Calculated properties

LAK + Landauer transport gives the W-doped Σ17(530)[001] symmetric tilt grain boundary in bcc Mo (substitutional (Mo replaced), solute loading 3.46 atoms per nm²) (remark: the same calculation in r2SCAN missed its lab check on pure metals' clean boundaries; the solute hardly binds there; the solute's site lies off the boundary plane; may not be converged) an added area-specific resistance vs. the undoped boundary of -0.002 fΩ m², a resistance-area product of 0.935 fΩ m², a mean probability of electron backscattering at the interface of 52.0 % and a Landauer conductance per unit cross-sectional area of 0.5559 ×10¹⁵ S/m².
PBEsol + Landauer transport predicts that Mn substituting for Al at the Σ3 (112)[1-10] symmetric tilt grain boundary of L1₂ Al3Sc (GB solute coverage = 0.61 atoms nm⁻²) (remark: the same calculation in r2SCAN missed its lab check on pure metals' clean boundaries; what a magnetic solute adds depends strongly on the functional; may not be converged) has an added area-specific resistance vs. the undoped boundary of 0.080 fΩ m², a resistance-area product of 1.82 fΩ m², a mean probability of electron backscattering at the interface of 50.6 % and a Landauer conductance per unit cross-sectional area of 0.2787 ×10¹⁵ S/m².
PBEsol + Landauer transport predicts that Sn occupying Si sites at the (131) twin plane in C54 TiSi2 (1.37 solutes/nm², a < b < c setting) (remark: the same calculation in r2SCAN missed its lab check on pure metals' clean boundaries; may not be converged) has an added area-specific resistance vs. the undoped boundary of -0.19 fΩ m², a resistance-area product of 1.73 fΩ m², a mean probability of electron backscattering at the interface of 51.8 % and a Landauer conductance per unit cross-sectional area of 0.3003 ×10¹⁵ S/m².
r²SCAN + Landauer transport predicts that Cu on the Si site at the (101) twin boundary in MnP-type NiSi (GB solute coverage = 0.99 atoms nm⁻²) (remark: this method missed its lab check on pure metals' clean boundaries; a lower structure may exist; may not be converged) has an added area-specific resistance vs. the undoped boundary of 0.37 fΩ m², a resistance-area product of 2.04 fΩ m², a mean probability of electron backscattering at the interface of 56.0 % and a Landauer conductance per unit cross-sectional area of 0.2742 ×10¹⁵ S/m².
LAK + Landauer transport predicts that W substituting for Al at the Σ5 (310)[001] symmetric tilt grain boundary in θ-CuAl2 (GB solute coverage = 2.2 atoms nm⁻²) (remark: the same calculation in r2SCAN missed its lab check on pure metals' clean boundaries; may include another fault beside the boundary; may not be converged) has an added area-specific resistance vs. the undoped boundary of 0.468 fΩ m², a resistance-area product of 0.992 fΩ m², a mean probability of electron backscattering at the interface of 47.4 % and a Landauer conductance per unit cross-sectional area of 0.4777 ×10¹⁵ S/m².
r²SCAN + Landauer transport predicts that Si solute at the bcc W Σ13 (431)[-111] STGB (substitutional (W replaced), solute loading 0.98 atoms per nm²) (remark: this method missed its lab check on pure metals' clean boundaries; the functionals differ widely on the added resistance; may not be converged) has an added area-specific resistance vs. the undoped boundary of 0.030 fΩ m², a resistance-area product of 1.51 fΩ m², a mean probability of electron backscattering at the interface of 55.4 % and a Landauer conductance per unit cross-sectional area of 0.3673 ×10¹⁵ S/m².
PBEsol + SOC + Landauer transport gives interstitial carbon at the asymmetric 35.4° Σ27 grain boundary (1 -4 1)/(-11 -4 5) in face-centred cubic iridium (148 sites prescreened with a machine-learned potential, this one at rank 134 from the most stable, 1.06 solute atoms per square nanometre) (remark: the same calculation in r2SCAN missed its lab check on pure metals' clean boundaries) an added area-specific resistance vs. the undoped boundary of 0.019 fΩ m², a resistance-area product of 0.667 fΩ m², a mean probability of electron backscattering into the (1 -4 1) grain for incidence from that grain of 56.5 %, a mean probability of electron backscattering into the (-11 -4 5) grain for incidence from that grain of 56.2 % and a Landauer conductance per unit cross-sectional area of 0.8439 ×10¹⁵ S/m².
r²SCAN + Landauer transport predicts that Mo at the [1-10]-tilt Σ11 (113) symmetric grain boundary in fcc Rh (substitutional (Rh replaced), solute loading 2.78 atoms per nm²) (remark: this method missed its lab check on pure metals' clean boundaries; the solute hardly binds there; the solute's site lies off the boundary plane; may not be converged) has an added area-specific resistance vs. the undoped boundary of 0.092 fΩ m², a resistance-area product of 0.286 fΩ m², a mean probability of electron backscattering at the interface of 40.3 % and a Landauer conductance per unit cross-sectional area of 1.410 ×10¹⁵ S/m².
LAK + Landauer transport predicts that O-doped Σ5 (210)[001] symmetric tilt grain boundary in fcc Al (interstitial, 1.12 solute atoms/nm²) (remark: the same calculation in r2SCAN missed its lab check on pure metals' clean boundaries; may not be converged) has an added area-specific resistance vs. the undoped boundary of 0.065 fΩ m², a resistance-area product of 0.515 fΩ m², a mean probability of electron backscattering at the interface of 41.6 % and a Landauer conductance per unit cross-sectional area of 0.8080 ×10¹⁵ S/m².
LAK + Landauer transport gives Si solute at the Σ13(510)[001] symmetric tilt grain boundary of fcc Cu (substitutional (Cu replaced), solute loading 1.02 atoms per nm²) (remark: the same calculation in r2SCAN missed its lab check on pure metals' clean boundaries; may not be converged) an added area-specific resistance vs. the undoped boundary of 0.055 fΩ m², a resistance-area product of 0.170 fΩ m², a mean probability of electron backscattering at the interface of 16.1 % and a Landauer conductance per unit cross-sectional area of 0.9449 ×10¹⁵ S/m².
r²SCAN + Landauer transport predicts that substitutional P on the Ni site at the Σ7(321)[-111] symmetric tilt grain boundary in CsCl-type NiAl (GB solute coverage = 1.09 atoms nm⁻²) (remark: this method missed its lab check on pure metals' clean boundaries; may not be converged) has an added area-specific resistance vs. the undoped boundary of 0.219 fΩ m², a resistance-area product of 0.958 fΩ m², a mean probability of electron backscattering at the interface of 50.0 % and a Landauer conductance per unit cross-sectional area of 0.5218 ×10¹⁵ S/m².